the gallium antimonide (100) (F-43m)/cadmium selenide (100) (F-43m) heterojunction, coincidence cell 3 was studied in HSE06 (remark: this method missed its lab check), where its barrier height for electrons going from CdSe to GaSb equals 0.48 eV.
Within r2SCAN+rVV10, the copper gallium diselenide (110) (I-42d)/gallium phosphide (110) (F-43m) heterojunction (remark: this method missed its lab check) is found to have a barrier height for electrons going from GaP to CuGaSe₂ of -0.74 eV.
Within r2SCAN+rVV10 with dielectric-dependent hybrid r2SCAN band edges, the magnesium oxide (100) (Fm-3m)/aluminum nitride (10-10) (P6₃mc) heterojunction (remark: this method missed its lab check) is found to have a barrier height for electrons going from AlN to MgO of 0.26 eV. Measurements on the interface of AlN with MgO find a conduction band offset of 1.5 eV (MgO's edge is the higher, film, XPS).
the copper indium sulfide (110) (I-42d)/copper gallium diselenide (110) (I-42d) heterojunction was studied in HSE06 (remark: this method missed its lab check), where its barrier height for electrons going from CuGaSe₂ to CuInS₂ equals -0.43 eV.
Within r2SCAN+rVV10, P63mc ZnO(10-10) on R-3c Al2O3(01-12) (remark: this method missed its lab check) is found to have a barrier height for electrons going from Al₂O₃ to ZnO of -4.50 eV.
the beryllium telluride (110) (F-43m)/zinc sulfide (110) (F-43m) heterojunction was studied in r2SCAN+rVV10 with HSE06 band edges (remark: this method missed its lab check), where its barrier height for electrons going from ZnS to BeTe equals 0.70 eV.
Within r2SCAN+rVV10 with dielectric-dependent hybrid r2SCAN band edges, F-43m BeTe(110) on F-43m CdS(110) (remark: this method missed its lab check) is found to have a barrier height for electrons going from CdS to BeTe of 1.51 eV.
the germanium(100) (Fd-3m)/silicon(100) (Fd-3m) heterojunction, coincidence cell 2 was studied in r2SCAN+rVV10 (remark: this method missed its lab check), where its barrier height for electrons going from Si to Ge equals 0.28 eV. Experimentally, the interface of Si with Ge has a conduction band offset of 0.12 eV (Si's edge is the higher, 298 K, n-n heterojunction, Ge grown on cleaved Si, capacitance-voltage).
the beryllium selenide (110) (F-43m)/zinc sulfide (110) (F-43m) heterojunction was studied in r2SCAN+rVV10 with dielectric-dependent hybrid r2SCAN band edges (remark: this method missed its lab check), where its barrier height for electrons going from ZnS to BeSe equals 0.36 eV.
the aluminum antimonide (100) (F-43m)/indium arsenide (100) (F-43m) heterojunction, coincidence cell 3 was studied in r2SCAN+rVV10 with dielectric-dependent hybrid r2SCAN band edges (remark: this method missed its lab check), where its barrier height for electrons going from InAs to AlSb equals 1.54 eV. In the lab, the interface of AlSb with InAs shows a conduction band offset of 1.35 eV (AlSb's edge is the higher, 300 K).
Within r2SCAN+rVV10, the cadmium sulfide (110) (F-43m)/cadmium selenide (110) (F-43m) heterojunction (remark: this method missed its lab check) is found to have a barrier height for electrons going from CdSe to CdS of 0.08 eV.
the zinc telluride (110) (F-43m)/indium arsenide (110) (F-43m) heterojunction was studied in r2SCAN+rVV10 with dielectric-dependent hybrid r2SCAN band edges (remark: this method missed its lab check), where its barrier height for electrons going from InAs to ZnTe equals 1.76 eV.